Simulation summary

Within HSE06, an In-on-P antisite in InP (most favourable atomic arrangement for each defect charge) is found to have a change in formation energy at a hydrostatic volume change of -1.5% (charge -1, Fermi level at the valence band top) of 128 meV, a change in formation energy at a hydrostatic volume change of +1.5% (charge -1, Fermi level at the valence band top) of -129 meV, a change in formation energy at -2% biaxial strain in the (001) plane in the most favourable orientation (charge -1, Fermi level at the valence band top) of 8 meV, a change in formation energy at +2% biaxial strain in the (001) plane in the most favourable orientation (charge -1, Fermi level at the valence band top) of -371 meV, a change in formation energy at -1% strain under uniaxial stress along [110] in the most favourable orientation (charge -1, Fermi level at the valence band top) of -62 meV and a change in formation energy at +1% strain under uniaxial stress along [110] in the most favourable orientation (charge -1, Fermi level at the valence band top) of -92 meV. Cd replacing Ga next to Cd replacing Ga in GaN (charge -1, spin 1/2, about Cs symmetry, nucleus: Ga with 4 N at 1.90 to 1.96 Å, 3.09 Å from the atom with the most spin) was studied in DD-PBE0 on HSE06 geometries (remark: the isotropic part lacks core polarization), where its isotropic ⁶⁹Ga hyperfine coupling a equals -14.1 MHz and its axial ⁶⁹Ga hyperfine coupling b (A∥ = a + 2b) equals -0.32 MHz. Within r2SCAN ΔSCF, S on O's site next to Y on Hf's site in monoclinic HfO2 (P21/c) (charge +3, on the O site with 3 Hf at 2.04 to 2.14 Å, atom: O with 1 S at 1.73 Å, 2 Hf at 2.17 to 2.34 Å and 1 Y at 2.28 Å, 1.7 Å from the defect) (remark: such values missed their lab check) is found to have a core-level O 1s binding-energy shift (relative to the same site in the perfect crystal) of 2.14 eV, a core-level O 1s binding-energy shift (relative to the mean over O's sites in the perfect crystal) of 1.90 eV, an initial-state part of the O 1s shift (relative to the same site in the perfect crystal) of 2.27 eV and a final-state (screening) part of the O 1s shift (relative to the same site in the perfect crystal) of -0.13 eV. dicobalt hexacarbonyl tert-butylacetylene adsorbed on α-cristobalite SiO2(101) with 4.9 F per nm² (coverage 0.61 per nm², intact) was studied in ωB97M-V//r2SCAN+rVV10 (remark: not checked against measurements), where its adsorption energy (negative if bound) equals -0.76 eV.